| Crystal | Symmetry | Case | Functional | Remark | Result |
|---|---|---|---|---|---|
| the aqueous cleavage of the Si-N bond of Si(SiH3)2(NH2)-NHSiH3 (a cluster model of silicon-rich nitride) by F⁻ | - | 3 further explicit waters, etchant at 1 mol/L, associative path | ωB97M-V/C-PCM//B3LYP-D4 | this method missed its lab check | Gibbs free energy of association of the separated reactants into the reactant complex at 25 °C 32.7 kJ mol⁻¹; ΔG‡(TS1) vs. separated reactants (Si–F formation, 25 °C) 36.4 kJ mol⁻¹; ΔG of the first intermediate (adduct) vs. separated reactants at 25 °C 31.7 kJ mol⁻¹; Gibbs free energy change from the isolated reactants to the second transition state (hydrogen transfer) at 25 °C 72.0 kJ mol⁻¹; ΔG(IM2) relative to isolated reactants (adduct, T = 25 °C) 75.2 kJ mol⁻¹; G(product complex) − G(separated reactants) at 25 °C 11.8 kJ mol⁻¹ |
| a single Ag adatom on Pt(100) | - | - | r²SCAN+rVV10 | this method missed its lab check on metal adatoms | ΔE_ads from the free atom (negative = exothermic) -3.541 eV |
| initially clean ZrN(100) after adsorption of 2.4 S atoms per nm² | - | A = 0.84 nm² per surface cell | r²SCAN+rVV10 | from a provisional projection | mean ICOHP per S–Zr bond, added S with 2 Zr neighbours -4.13 eV; mean sulfur–zirconium bond order (ICOBI) for added sulfur bound to 2 Zr 0.87 |
| low quartz (SiO2) | - | pair made of interstitial hydrogen and a substitutional zirconium impurity at the silicon site (H_i–Zr_Si), net magnetization 1 μB (q = 0), 0 μB (q = -1), metastable geometry for q = 0 | DD-r²SCAN | one charge is never the lowest (negative U); such values missed their lab check | vertical emission energy for radiative electron capture at charge state 0 1.51 eV; vertical absorption energy for exciting an electron from the defect at charge -1 to the conduction band 7.10 eV; Eem^vert (h⁺ capture, initial q = -1) 3.48 eV; vertical photoionisation energy for hole release from charge state 0 9.07 eV |
| silicon (100) surface (2×1) whose dimers each carry one hydrogen atom and one OH group, with all the groups on the same side of the row | - | surface Si atom (bonded to H and 3 Si; 2.9 Å below the adsorbate-free surface's top heavy atom) beside reacted HI (split into I (on Si) and H (on Si)), surface concentration Γ = 0.85 nm⁻² | PBEsol ΔSCF on r²SCAN+rVV10 geometries | its lab check passed, but had no case like this; the surface is metastable, as it has a lower form; other products may be lower | Si 2p3/2 BE (vs. E_vac of the adsorbate-free surface, one-point calibration to experiment) 103.66 eV; Si 2p3/2 binding energy shift relative to the substrate peak -0.05 eV |
| amorphous In-Zn oxide (In:Zn = 1:5) | - | O atom (bonded to 1 In and 3 Zn; 3.38 Å from the defect) at interstitial H (charge +1; as a hydroxyl; nearest metals Zn at 2.4 Å, Zn at 2.4 Å, Zn at 2.5 Å, In at 2.7 Å and Zn at 2.7 Å) | HSE06 on r²SCAN geometries | such values missed their lab check; a learned potential made the glass | nuclear quadrupole coupling constant C_Q of ¹⁷O -2.89 MHz |
| β-Ga2O3 | C2/m | Fe on Ga's site next to Li on Ga's site, charge -1, spin 2, on the Ga site with 4 O at a mean 1.84 Å and the Ga site with 6 O at a mean 2.00 Å, about C1 symmetry, nucleus: Fe with 6 O at 1.70 to 2.12 Å, part of the defect and with the most spin | PBEsol on HSE06 geometries | - | net unpaired spin inside the atomic Voronoi polyhedron 3.117 electrons |
| H-terminated 4H-SiC(0001) with one H per surface Si | - | reaction Si-H* + AlMe3 → Si-AlMe2* + CH4 (ligand exchange on a hydrogen-ended surface), lateral cell size 0.98 nm² | rev-vdW-DF2//r²SCAN+rVV10 | not checked against measurements; on the hexagonally stacked one of this polytype's two terraces | reaction barrier with respect to the adsorbed initial state 1.51 eV; relative energy of the TS (separated reactants = 0) 1.12 eV; reverse barrier from the adsorbed products 1.60 eV; effective activation barrier E_eff (maximum height of any state above any preceding state, desorption included) 1.51 eV |